Computed values

PET-OMat-S (machine-learned potential) gives Au3 Se4 Ta1 [Ima2] a formation energy of -0.2 eV/atom.
PET-MAD-S 1.6+D3(BJ) (machine-learned potential) predicts that Ag2HfCl6 [R-3] has a bulk modulus of 21 GPa.